[PBEsol] BaAl2O4 [P6322] (remark: without LO-TO splitting): highest Γ-point phonon frequency = 966 1/cm
[rev-vdW-DF2] SrPd2SiAs [I4mm] (remark: without LO-TO splitting): highest Γ-point phonon frequency = 302 1/cm
[PBEsol] Lu3HfPd4 [Cm] (remark: without LO-TO splitting): highest Γ-point phonon frequency = 166 1/cm
[MACE-MPA-0 (machine-learned potential)] Tl2VF6 [Fm-3m], under uniaxial strain of +0.8% in the [111] direction (remark: without LO-TO splitting): highest Γ-point phonon frequency = 578 1/cm
[PET-OMat-S (machine-learned potential)] KAu2PSe4 [I222], 1.5 GPa (remark: without LO-TO splitting): highest Γ-point phonon frequency = 398 1/cm
[PET-MAD-S 1.6 (machine-learned potential)] BaPdSb2 [Cmcm] (remark: without LO-TO splitting): highest Γ-point phonon frequency = 161 1/cm
[HISS] YPt2Cu [P4/mmm] (remark: without LO-TO splitting): highest Γ-point phonon frequency = 206 1/cm
[PET-OMAD-S (machine-learned potential)] Cd3SnTe4 [I-42m], in the unit cell of Zn3SnTe4 (remark: without LO-TO splitting): highest Γ-point phonon frequency = 197 1/cm
[r²SCAN] B2AsN [P-4m2], 4 GPa (remark: without LO-TO splitting): highest Γ-point phonon frequency = 871 1/cm
[PET-OMAD-S (machine-learned potential)] BaK2SnS2Se2 [C2] (remark: without LO-TO splitting): highest Γ-point phonon frequency = 338 1/cm
[PBEsol] CoNiGe2Si2 [R-3m] (remark: without LO-TO splitting): highest Γ-point phonon frequency = 327 1/cm
[PBEsol] RhPd5 [P4/mmm], -1% biaxial strain in the (100) plane (remark: without LO-TO splitting): highest Γ-point phonon frequency = 239 1/cm
[r²SCAN] Nb3B4 [Immm], +1.5% [010]/[001] shear strain (remark: without LO-TO splitting): highest Γ-point phonon frequency = 747 1/cm
[r²SCAN] Mg3Cu3S4Te2 [P3m1] (remark: without LO-TO splitting): highest Γ-point phonon frequency = 398 1/cm
[PBEsol+D3] AgIn2AsS2 [I-4m2], 2 GPa (remark: without LO-TO splitting): highest Γ-point phonon frequency = 314 1/cm
[WC] α-NbPd3, +5.4% [110]/[001] shear strain (remark: without LO-TO splitting): highest Γ-point phonon frequency = 217 1/cm
[PBEsol] Lu2PdAl6 [P-3m1] (remark: without LO-TO splitting): highest Γ-point phonon frequency = 352 1/cm
[r²SCAN] InAsO4 (indium arsenate) [Cmmm] (remark: without LO-TO splitting): highest Γ-point phonon frequency = 806 1/cm
[PBEsol] Ge8SiC [Imm2], -2.4% biaxial strain in the (001) plane (remark: without LO-TO splitting): highest Γ-point phonon frequency = 505 1/cm
[PET-OMat-S+D3(BJ) (machine-learned potential)] BiSb3S2Te4 [R3m] (remark: without LO-TO splitting): highest Γ-point phonon frequency = 210 1/cm
[PET-OMat-S (machine-learned potential)] SrMoF6 [P312], biaxial ε_∥ = +0.8%, (11-20) plane (remark: without LO-TO splitting): highest Γ-point phonon frequency = 582 1/cm
[HSEsol] NbPd2 [I4/mmm] (remark: without LO-TO splitting): highest Γ-point phonon frequency = 222 1/cm
[PBEsol] Mo2Pd5Ir [Amm2], +3.38% [100]/[001] shear strain (remark: without LO-TO splitting): highest Γ-point phonon frequency = 234 1/cm
[PBEsol] Lu2CuAl3 [P3m1] (remark: without LO-TO splitting): highest Γ-point phonon frequency = 382 1/cm